First-principles data

Task: estimate the r2SCAN+rVV10 result for Ba2CdSe3 [Pnma].
Answer: average net Bader charge per Ba atom 1.46 e, average net Bader charge per Cd atom 0.70 e and average net Bader charge per Se atom -1.20 e

Q: What does DFT (r2SCAN) give for PuRu3B2 [P6/mmm]?
A: The unscreened Drude ħω_p is 4.18 eV, the smallest principal Drude plasma energy ħω_p is 3.43 eV, the lowest plasmon energy is 15.84 eV, the Q_LSP (−ε′/ε″) at 633 nm is 0.11, the solar-weighted absorptance of an optically thick sample is 41 % and the T_vis of a 10 nm film is 25 %.